## BaTeO4 (P21/c)
MS1 results
calculated widest DOS gap near the Fermi level E$_{F}$: 3.132 eV
calculated ε(lowest unoccupied) − ε(highest occupied): 3.132 eV